DFT results

| Formula | Case | Functional | Remark | Result |
|---|---|---|---|---|
| amorphous InGaZnO4 of low density (5.24 g/cm³) | O atom (bonded to 1 In, 1 Ga and 2 Zn; to 1 In, 1 Ga and 1 Zn without the defect; 3.69 Å from the defect) at interstitial H (charge +1; as a hydroxyl; nearest metals Ga at 2.4 Å, Ga at 2.6 Å, In at 2.8 Å, In at 3.1 Å and Zn at 3.3 Å) | HSE06 on r2SCAN geometries | such values missed their lab check; a learned potential made the glass; includes a lasting rearrangement of the glass | quadrupole coupling C_Q of ¹⁷O 3.46 MHz |
| amorphous ternary oxide containing indium and zinc in a mole ratio of 2 to 1 | O atom (bonded to 4 In; 3.80 Å from the defect) at interstitial H (charge +1; as a hydroxyl; nearest metals In at 2.6 Å, In at 2.6 Å, In at 2.9 Å, In at 3.4 Å and In at 3.5 Å) | LAK on r2SCAN geometries | such values missed their lab check; a learned potential made the glass | quadrupole coupling C_Q of ¹⁷O -0.58 MHz |
| amorphous ternary oxide containing indium and gallium in a mole ratio of 1 to 2 | O atom (bonded to 2 In and 1 Ga; 3.83 Å from the defect) at an O vacancy (charge +2; the missing O was bonded to 2 In and 2 Ga; nearest metals Ga at 2.3 Å, In at 2.4 Å, Ga at 2.4 Å, In at 2.4 Å and Ga at 3.3 Å) | LAK on r2SCAN geometries | such values missed their lab check; a learned potential made the glass | quadrupole coupling C_Q of ¹⁷O 5.45 MHz |
| amorphous ternary oxide containing gallium and zinc in a mole ratio of 1 to 2 | O atom (bonded to 2 Ga and 2 Zn; 3.83 Å from the defect) at an O vacancy (charge +2; the missing O was bonded to 1 Ga and 2 Zn; nearest metals Zn at 1.7 Å, Ga at 2.6 Å, Zn at 3.1 Å, Zn at 3.2 Å and Ga at 3.3 Å) | DFT-r2SCAN | such values missed their lab check; a learned potential made the glass | quadrupole coupling C_Q of ¹⁷O -3.94 MHz; field-gradient asymmetry η 0.84 |